Simulation summary

crystal  space group  system  method  remark  result
low-density amorphous InGaZnO4 (4.75 g/cm³)  -  O atom (neighbours Ga at 1.82 Å (which has 4 O), In at 2.08 Å (5 O), In at 2.18 Å (5 O)), no defects, quench #1  LAK ΔSCF on r2SCAN geometries  not checked against measurements; a learned potential made the glass  core-electron binding energy shift ΔCEBE of O 1s from the O mean in the defect-free film 0.17 eV
α-quartz silica  P3_221, #154  Sn_Si–V_Si center, charge 0, atom: O with 2 O at 1.44 to 1.48 Å, part of the defect  r2SCAN ΔSCF  such values missed their lab check; less sure, as charge may have moved towards the hole  O 1s binding energy shift with respect to the pristine bulk 3.68 eV; final-state relaxation contribution to the O 1s BE shift from the perfect-lattice value -1.32 eV